{"formula": "La10Bi8O27", "sg": "P1", "xc": "DD-r2SCANH with spin-orbit coupling", "difference between the lowest direct and fundamental band gaps (E_dir − Eg) in DD-r2SCANH [eV]": 0.00}
{"formula": "ordered Mg₀.₄Cd₀.₂Zn₀.₄S", "sg": "I4̄m2, no. 119", "xc": "DD-r2SCANH with spin-orbit coupling", "difference between the lowest direct and fundamental band gaps (E_dir − Eg) in DD-r2SCANH [eV]": 0.00}
{"formula": "Bi₄MgO₉", "sg": "P2/c, no. 13", "xc": "DD-r2SCANH with spin-orbit coupling", "difference between the lowest direct and fundamental band gaps (E_dir − Eg) in DD-r2SCANH [eV]": 0.18}
{"formula": "Sn₃WO₆", "sg": "P1, no. 1", "xc": "DD-r2SCANH with spin-orbit coupling", "difference between the lowest direct and fundamental band gaps (E_dir − Eg) in DD-r2SCANH [eV]": 0.18}